{"compound": "cubic MgAl₂O₄ (110)/cubic CdTe (110) stack", "method": "r2SCAN+rVV10", "separation work [J/m²]": 0.482, "shortest interfacial contact distance [Å]": 2.20, "interface dipole barrier [eV]": -0.127}
{"compound": "P63/mmc Re(0001) on F-43m CdS(110), fit 3", "method": "r2SCAN+rVV10", "remark": "this method failed a lab check: work of separation", "separation work [J/m²]": 2.08}
{"compound": "cubic CoAl₂O₄ (110)/cubic MgAl₂O₄ (110) stack", "method": "r2SCAN+rVV10", "separation work [J/m²]": 4.81, "shortest interfacial contact distance [Å]": 1.91, "interface dipole barrier [eV]": 1.03}
{"compound": "tetragonal Nb₅Se₄ (110)/hexagonal Ru (101̄0) stack", "method": "r2SCAN+rVV10", "separation work [J/m²]": 2.76, "shortest interfacial contact distance [Å]": 2.43, "contact potential across the interface [eV]": -1.00}
{"compound": "cubic Pd₃Sn (100)/cubic TaN (100) stack, lattice match 2", "method": "r2SCAN+rVV10", "separation work [J/m²]": 2.61, "shortest interfacial contact distance [Å]": 2.30, "contact potential across the interface [eV]": 1.87}
{"compound": "R-3m PtCoO2(0001) on P-62m Pt2Ge(10-10), fit 2", "method": "r2SCAN+rVV10", "separation work [J/m²]": 4.68, "shortest interfacial contact distance [Å]": 2.41, "contact potential across the interface [eV]": 0.158}
{"compound": "P-3m1 NiTe2(0001) on Pnma PtSi(011)", "method": "r2SCAN+rVV10", "separation work [J/m²]": 1.14, "shortest interfacial contact distance [Å]": 2.56, "contact potential across the interface [eV]": -0.404}
{"compound": "Fm-3m ScSe(100) on Pnma GdGaO3(001)", "method": "r2SCAN+rVV10", "remark": "this method failed a lab check: work of separation", "separation work [J/m²]": 2.01}